Compound  Space group  Case  Functional  Remark  Result
interstitial Ru solute atom in hydrogenated amorphous silicon carbonitride SiCN:H (39% H)  -  charge state q = +3, electron chemical potential at midgap, average over the cells' most stable sites  HSE06 on r2SCAN geometries  not checked against measurements; the glass is a bond-switching model; charge or spin leaves the guest in some cells; an electronic state is unsure; the glass settled further in some cells  E$_{sol}$ (ref. free Ru atom) 1.79 eV
cubic magnesium oxide  Fm-3m  C$_{O}$ defect, charge state +4, C relaxed off-center, resembling an interstitial–vacancy pair  DFT (PBEsol)  -  C–O distance for the 3 nearest O atoms among the neighbors of C and of its initial site 1.46 Å; C–O stretching force constant for the 3 nearest O atoms among the neighbors of C and of its initial site 10.3 eV/Å²; C–Mg distance for the 3 nearest Mg atoms among the neighbors of C and of its initial site 2.13 Å; C–Mg stretching force constant for the 3 nearest Mg atoms among the neighbors of C and of its initial site 7.6 eV/Å²; distance r(C–Mg) to the 4th nearest Mg (counting atoms neighbouring C or its site before relaxation) 2.21 Å; C–Mg bond-stretching force constant (4th closest Mg atom among the neighbours of C and of its original site) 6.2 eV/Å²
SiHCl$_2$ + OH abstraction channel of the gas-phase O + SiH$_2$Cl$_2$ reaction  -  -  CCSD(T)//ωB97X-D3(BJ)  the same calculation in ωB97M-V missed its lab check on activation energies  enthalpy of activation at 298 K (triplet pathway, from separated reactants) 18.6 kJ/mol
amorphous InGaZnO4 of low density (4.75 g/cm³)  -  O vacancy (charge +1; the missing O was bonded to 1 Ga and 2 Zn; nearest metals Ga at 1.8 Å, Zn at 2.6 Å, Zn at 2.8 Å, In at 3.0 Å and Ga at 3.7 Å)  r2SCAN meta-GGA  not checked against measurements; a learned potential made the glass; this form is never the stable one in HSE06  overall ESR hyperfine broadening from In, Ga and H nuclei (standard deviation σ) 118.5 mT; overall ESR hyperfine broadening from In, Ga and H nuclei (standard deviation σ, single dominant nucleus excluded) 3.3 mT; spin participation ratio (as a fraction of a cell of about 170 atoms) 0.023
3C-silicon carbide  -  Ir$_{Si}$ defect, lowest-energy configuration for each charge state  r2SCAN meta-GGA  not checked against measurements  relaxation volume for q = +1, E$_F$ at the VBM 5.6 Å^3; relaxation volume (charge state +1, electron reservoir at the CBM) 5.1 Å^3; strain derivative of the defect formation energy, dE_f/dε, for biaxial tension in the (001) plane, q = +1, E$_F$ at the VBM -106 meV/%; dE_f/dε (uniaxial stress ∥ [110], tensile ε > 0, q = +1, E$_F$ = E$_{VBM}$) -56 meV/%
aqueous [CrCl2(H2O)3]  -  square pyramidal, quintet  ωB97M-V/SMD//B3LYP-D4 with no outer waters  -  HOMO energy -8.392 eV; lowest unoccupied molecular orbital (LUMO) energy (state may be diffuse) 0.399 eV; solvation energy from a continuum solvent model -121.4 kJ/mol; dipole moment μ 7.25 D
Si-terminated bare CoSi$_2$(111) surface (outermost trilayer Si-Co-Si)  -  C atom (bonded to 3 H and N; one of 2 alike) of intact adsorbed HNMe2, surface coverage 0.91 nm⁻²  r2SCAN ΔSCF on r2SCAN+rVV10 geometries  its lab check passed, but had no case like this  carbon 1s electron binding energy below the Fermi level after calibration against a single experimental peak 285.98 eV
monoclinic HfO2  P21/c  Li on Hf's site, net spin 1 μB at charge 0 and 0 μB at charge -1  r2SCAN meta-GGA  such energies were too low in their lab check  classical (Franck-Condon) emission energy for radiative electron capture at charge 0 2.47 eV